Simulation summary

ωB97M-V/SMD//B3LYP-D4 with no outer waters gives aqueous [TaO(C6H5O3)(OH)3]⁻ (distorted octahedral, singlet, ligand bound by 1 carbonyl O and 1 phenolic O; ligand, in any protonation state: maltolate) an intrinsic atomic orbital charge on Ta of 1.87 e, an intrinsic atomic orbital charge on the maltolate ligand of -0.47 e, a mean intrinsic atomic orbital charge per hydroxide ligand of -0.51 e, an intrinsic atomic orbital charge on the oxo ligand of -0.87 e and an intrinsic atomic orbital charge on the most positive H of 0.391 e.